* Ti3S2Te4 (P3m1): r2SCAN+rVV10 (remark: doubtful: it includes the strain energy of another functional's geometry) formation energy -1.1 eV atom⁻¹
* VO (I-4m2): rSCAN (remark: doubtful: it includes the strain energy of another functional's geometry) formation energy -1.9 eV atom⁻¹ [observed: VO (face-centred cubic, Fm-3m): formation enthalpy -431.8 kJ/mol (298 K)]
* FeMoS4Cl (P4/nmm): r2SCAN+rVV10 formation energy -0.5 eV atom⁻¹
* PbHg5S2Te4 (P3m1): SG4 formation energy -0.1 eV atom⁻¹
* Ba2La2ZnW2O12 (R-3): HSE06 formation energy -2.8 eV atom⁻¹
* Ti6In2O (Fm-3m): LDA (remark: doubtful: it includes the strain energy of another functional's geometry) formation energy -0.9 eV atom⁻¹
* Li6Pb4TaNbN8 (C2): rev-vdW-DF2 (remark: doubtful: it includes the strain energy of another functional's geometry) formation energy -0.5 eV atom⁻¹
* WPtSe4 (C2/m): r2SCAN+rVV10 formation energy -0.3 eV atom⁻¹
* Fe4CoPb2 (R-3m): PBEsol formation energy 0.4 eV atom⁻¹
* W2SSeTe2 (P3m1): BEEF-vdW formation energy -0.3 eV atom⁻¹
* Nb2SiC (P63/mmc): PBEsol formation energy -0.7 eV atom⁻¹
* Sc4SbS3 (Pmm2): r2SCAN+D3(BJ)-ATM formation energy -1.8 eV atom⁻¹